Within r2SCAN+rVV10, the etch step (*Si)2(*SiCl)SiCl + ClF(g) → (*Si)2SiClF + *SiCl2 (ClF breaking the Si-Si dimer bond) on Si(100)-(2×1), with one Cl on each dimer atom (1.18 nm² cell) (remark: the molecule's second half may instead land elsewhere or escape) is found to have a product Si-F bond length (new bond) of 1.63 Å and a product Si-Cl bond length (new bond) of 2.09 Å.

Within r2SCAN+rVV10, the etch step (*Ge)2(*GeH)Si(OH) + HF(g) + HF(g) → (*Ge)(*GeH)SiF(OH) + *GeH + HF(g) (HF breaking the Si-Ge back bond, with a second HF as the proton's relay) on (OH + H)/Si0.5Ge0.5(100) (one Si–OH and one Ge–H per dimer, alternate sides of the row) (Si site, starting coordination 1 O (1.66 Å) + 3 Ge (2.39, 2.39, 2.46 Å), rupture of the 2.39 Å bond, lateral cell area 1.22 nm²) (remark: one random arrangement of the alloy) is found to have a product Si-F bond length (new bond) of 1.61 Å and a product Ge-H bond length (new bond) of 1.54 Å.